Formula	Space group	System	Method	D(E) averaged from about 0.2 eV below to about 0.2 eV above EF [states/eV per atom]
La2SeSTe4	Amm2	isolated sheet, 2 ML	r²SCAN+D3(BJ)	0.162
Nb2CSe2	P-3m1	-	r²SCAN+D3(BJ)	0.196